Computed values

Formula	Method	Remark	Reaction energy for separately adsorbed reactants and products [eV]
reaction Ta((CH3)3CN)(N(CH3)2)3* → Ta(N(CH3)2)3* + (CH3)3CN* on Si-terminated TaSi2(10-12)	r2SCAN+rVV10//rev-vdW-DF2	this method puts whole depositions too far uphill	-1.50
surface decomposition of CH3CCH3* to CH3CCH2* + H* on the Si termination of NiSi2(111)	RPBE//rev-vdW-DF2	not checked against measurements	-0.41
reaction Mo(EtCp)* → Mo* + (EtCp)* on Mo(110)	r2SCAN+rVV10//rev-vdW-DF2	this method puts whole depositions too far uphill	0.02
the reaction TiHNCl* → TiHCl* + N* on N/Ti-terminated TiN(100)	r2SCAN+rVV10//rev-vdW-DF2	this method puts whole depositions too far uphill	3.01